Calculated properties

Calculations on Li3BiO4 (space group Pmn21, #31) with PET-MAD-S 1.6 (machine-learned potential) yield a min. optical phonon freq. at Γ (imag. as negative) of 70.72 cm⁻¹.
With MACE-MPA-0 (machine-learned potential), we obtain for BiP3Se2Te4 (space group Imm2) a min. optical phonon freq. at Γ (imag. as negative) of -120.8 cm⁻¹.